With optB88-vdW//rev-vdW-DF2, we obtain for scission of surface-bound CH2CH(CH2)O into surface-bound CH2CHO and CH2 on Mo(110) (remark: the same calculation in rev-vdW-DF2 missed its lab check) an activation energy from the adsorbed reactant of 0.50 eV.
With optB88-vdW//rev-vdW-DF2, we obtain for the reaction star-C4* → CCC* + C* on Al/Sc-terminated Al3Sc(111) (star-C4: three bare carbon atoms around a fourth) (remark: the same calculation in rev-vdW-DF2 missed its lab check) an activation energy from the adsorbed reactant of 1.83 eV.
Calculations on the reaction Co(CH3C(O)CHC(CH2)O)(acac)2* → Co(acac)2* + CH3C(O)CHC(CH2)O* on Co/Si-terminated CoSi(100) (acac: acetylacetonate) with optB88-vdW//rev-vdW-DF2 (remark: the same calculation in rev-vdW-DF2 missed its lab check; the barrier may be too low, as DFT didn't follow the whole path; the barrier may be far too high, as the path may not begin at the reactant's lowest pose) yield an activation energy from the adsorbed reactant of 0.83 eV.
With rev-vdW-DF2, we obtain for CHOH(a) → CH(a) + OH(a) at the Si-terminated NiSi2(111) surface (remark: this method missed its lab check) an activation energy from the adsorbed reactant of 0.67 eV.
With optB88-vdW//rev-vdW-DF2, we obtain for cyclo[C(CH(CH3)2)CH2CH2CH(CH3)CHCH]* → cyclo[C(CH(CH3)2)CH2CH2C(CH3)CHCH]* + H* on Ru(10-11) (remark: the same calculation in rev-vdW-DF2 missed its lab check) an activation energy from the adsorbed reactant of 0.17 eV.
With RPBE//rev-vdW-DF2, we obtain for CH2OH(a) → CH2(a) + OH(a) at the Al-terminated Al3Ta(110) surface an activation energy from the adsorbed reactant of 0.69 eV.
With optB88-vdW//rev-vdW-DF2, we obtain for the reaction CCCCC* → CCC* + C2* on Ru/Si-terminated CsCl-type RuSi(110) (remark: the same calculation in rev-vdW-DF2 missed its lab check; the surface itself rearranges) an activation energy from the adsorbed reactant of 1.38 eV.
With optB88-vdW//rev-vdW-DF2, we obtain for the reaction cyclo[CH(SiH3)CHCHCHCH]* → (Cp)* + SiH3* on Sc/Si-terminated ScSi(010) (axes c < a < b) (remark: the same calculation in rev-vdW-DF2 missed its lab check; the program warned about an electronic state) an activation energy from the adsorbed reactant of 0.41 eV.
With RPBE//rev-vdW-DF2, we obtain for CH3CH2CH* dissociation to CH3CH2C* + H* at the (111) surface of platinum (remark: the saddle has no imaginary mode on a rigid slab; the saddle is mainly another motion than the bond's breaking) an activation energy from the adsorbed reactant of 0.27 eV.
Calculations on the reaction RhO(EtCp)* → Rh(EtCp)* + O* on Rh(211) with optB88-vdW//rev-vdW-DF2 (remark: the same calculation in rev-vdW-DF2 missed its lab check; a bond is so stretched that an adsorbate may be little more than its pieces; the barrier may be far too high, as the path may not begin at the reactant's lowest pose) yield an activation energy from the adsorbed reactant of 0.50 eV.
With RPBE//rev-vdW-DF2, we obtain for the reaction Al(N(CH3)2)2Cl* → Al(N(CH3)2)2* + Cl* on Al/Rh-terminated RhAl(110) an activation energy from the adsorbed reactant of 0.41 eV and a transition-state energy relative to the gas-phase reactant of -0.69 eV.
Calculations on SiCl2I2(a) → SiCl2I(a) + I(a) on NiSi(111)-Ni/Si with optB88-vdW//rev-vdW-DF2 (remark: the same calculation in rev-vdW-DF2 missed its lab check) yield an activation energy from the adsorbed reactant of 0.10 eV and a transition-state energy relative to the gas-phase reactant of -0.68 eV.
Calculations on the reaction AlH3(N(CH3)3)* → AlH2(N(CH3)3)* + H* on Al/Ni-terminated NiAl(110) precovered with 6.4 Cl per nm² (0.94 nm² cell) with r²SCAN+rVV10//rev-vdW-DF2 (remark: the same calculation in rev-vdW-DF2 missed its lab check on clean surfaces' barriers; the layer rearranges into a higher form than its reference, and a lower one may exist; the search may have missed a lower arrangement of the layer) yield an activation energy from the adsorbed reactant of 0.24 eV, a transition-state energy relative to the gas-phase reactant of -2.77 eV and a TS energy shift, covered minus clean surface, gas-referenced of -0.52 eV.
Calculations on SiClN(CH3)2_ads → SiN(CH3)2_ads + Cl_ads on silicon-terminated Mo3Si(110) with optB88-vdW//rev-vdW-DF2 (remark: the same calculation in rev-vdW-DF2 missed its lab check) yield an activation energy from the adsorbed reactant of 0.57 eV.
With r²SCAN+rVV10//rev-vdW-DF2, we obtain for SiClN(CH3)2(a) → N(CH3)2(a) + SiCl(a) at the Si-terminated NbSi2(10-12) surface (remark: the same calculation in rev-vdW-DF2 missed its lab check) an activation energy from the adsorbed reactant of 0.41 eV.
Calculations on the reaction AlH(CH3)2* → AlH(CH3)* + CH3* on Al-terminated RuAl(100) precovered with 22.3 Ru per nm² (1.07 nm² cell) with RPBE//rev-vdW-DF2 (remark: a bond is so stretched that an adsorbate may be little more than its pieces; the program warned about an electronic state; an adsorbed state may be short-lived; it may split as it lands; the barrier may be far too high, as the path may not begin at the reactant's lowest pose; the layer is metastable; further bonds break past the saddle) yield an activation energy from the adsorbed reactant of 0.39 eV.
Calculations on AlCl2F(a) → AlClF(a) + Cl(a) on CoAl(110)-Al/Co with r²SCAN+rVV10//rev-vdW-DF2 (remark: the same calculation in rev-vdW-DF2 missed its lab check; the slab's lower magnetic state isn't used) yield an activation energy from the adsorbed reactant of 0.09 eV and a transition-state energy relative to the gas-phase reactant of -2.19 eV.
Calculations on the reaction BH2* → BH* + H* on Ir(211) with optB88-vdW//rev-vdW-DF2 (remark: the same calculation in rev-vdW-DF2 missed its lab check) yield an activation energy from the adsorbed reactant of 0.04 eV.
Calculations on the reaction Al(acac)I2* → Al(acac)I* + I* on Al-terminated θ-CuAl2(001) (acac: acetylacetonate) with optB88-vdW//rev-vdW-DF2 (remark: the same calculation in rev-vdW-DF2 missed its lab check; an adsorbate has partly split) yield an activation energy from the adsorbed reactant of 0.10 eV.
With r²SCAN+rVV10//rev-vdW-DF2, we obtain for the splitting of adsorbed Ta(CH3)(NH)Cl2 into adsorbed Ta(CH3)NCl2 and one hydrogen adatom on the nitrogen-terminated (10-11) plane of epsilon-phase TaN (remark: the same calculation in rev-vdW-DF2 missed its lab check; the barrier may be far too high, as the path may not begin at the reactant's lowest pose) an activation energy from the adsorbed reactant of 1.09 eV.
With rev-vdW-DF2, we obtain for HI* dissociation to H* and I* on the N/Ti-terminated TiN(100) surface (remark: this method missed its lab check; the saddle is mainly another motion than the bond's breaking) an activation energy from the adsorbed reactant of 0.03 eV and a transition-state energy relative to the gas-phase reactant of -0.34 eV.
Calculations on the reaction SiHN(CH3)2* → SiN(CH3)2* + H* on Si-terminated Mo5Si3(110) with r²SCAN+rVV10//rev-vdW-DF2 (remark: the same calculation in rev-vdW-DF2 missed its lab check) yield an activation energy from the adsorbed reactant of 0.51 eV.
Calculations on CNH2(ads) → NH2(ads) + C(ads) on Al-terminated Al3Ti(110) with optB88-vdW//rev-vdW-DF2 (remark: the same calculation in rev-vdW-DF2 missed its lab check) yield an activation energy from the adsorbed reactant of 0.82 eV.
Calculations on the reaction CHCC* → CH* + C2* on Al/Ir-terminated IrAl(110) with optB88-vdW//rev-vdW-DF2 (remark: the same calculation in rev-vdW-DF2 missed its lab check) yield an activation energy from the adsorbed reactant of 0.95 eV.
Calculations on the dissociation of adsorbed CH3OH into adsorbed CH2OH and H on Mo/N-terminated β-Mo2N(001) with optB88-vdW//rev-vdW-DF2 (remark: the same calculation in rev-vdW-DF2 missed its lab check) yield an activation energy from the adsorbed reactant of 0.89 eV and a transition-state energy relative to the gas-phase reactant of -0.14 eV.
With RPBE//rev-vdW-DF2, we obtain for the reaction cyclo[CH2CH2CH2CHCHCH]* → chd* + H* on Si-terminated tetragonal WSi2(112) (chd: 1,3-cyclohexadiene) (remark: the barrier may be too low, as DFT didn't follow the whole path) an activation energy from the adsorbed reactant of 0.89 eV.
With optB88-vdW//rev-vdW-DF2, we obtain for TiCl4* -> TiCl3* + Cl* on γ-TiAl(110) with Al termination (remark: the same calculation in rev-vdW-DF2 missed its lab check) an activation energy from the adsorbed reactant of 0.57 eV and a transition-state energy relative to the gas-phase reactant of -1.93 eV.
With r²SCAN+rVV10//rev-vdW-DF2, we obtain for the reaction Ir(CH2CHCH)* → Ir* + CH2CHCH* on Si-terminated IrSi(011) (axes b < a < c) (remark: the same calculation in rev-vdW-DF2 missed its lab check; the surface itself rearranges) an activation energy from the adsorbed reactant of 1.40 eV.
Calculations on SiIOC(CH3)(CHC(CH3)(O))* → SiOC(CH3)(CHC(CH3)(O))* + I* on the Si-terminated PtSi(011) surface (b < a < c) with optB88-vdW//rev-vdW-DF2 (remark: the same calculation in rev-vdW-DF2 missed its lab check) yield an activation energy from the adsorbed reactant of 0.31 eV.
With optB88-vdW//rev-vdW-DF2, we obtain for scission of surface-bound CH3C(CH2)(CH3)N into surface-bound CH3C(CH3)N and CH2 on W(110) (remark: the same calculation in rev-vdW-DF2 missed its lab check) an activation energy from the adsorbed reactant of 0.59 eV.
Calculations on the reaction Mo(Cp)* → Mo(cyclo[CCHCHCHCH])* + H* on Si-terminated tetragonal MoSi2(112) with RPBE//rev-vdW-DF2 yield an activation energy from the adsorbed reactant of 2.22 eV.
Calculations on the reaction CH3CO* → CH3C* + O* on Co/Si-terminated CoSi2(110) with rev-vdW-DF2 (remark: this method missed its lab check) yield an activation energy from the adsorbed reactant of 0.56 eV.